Computed values

Meep, on r²SCAN predicts that MoAlSi (space group P3212) has a wire-grid PER at 365 nm of 46.0 dB and a WGP transmittance at 365 nm of 58 %. Meep, on r²SCAN predicts that Nb8V2Tc4O7 (space group P4/mmm) has a wire-grid PER at 365 nm of 35.6 dB and a WGP transmittance at 365 nm of 65 %. Meep, on r²SCAN+rVV10 gives Mn6Al5Si6 (space group Pmm2) a wire-grid PER at 365 nm of 50.8 dB and a WGP transmittance at 365 nm of 58 %. Meep, on r²SCAN+U with the gap of HSE06 predicts that NdCuO3 (space group R-3c) has a wire-grid PER at 365 nm of 21.8 dB and a WGP transmittance at 365 nm of 64 %.